Computed values

CaYSiBO6 (Cm) / r²SCAN / shear modulus μ: 69 GPa / Young's modulus (Y): 173 GPa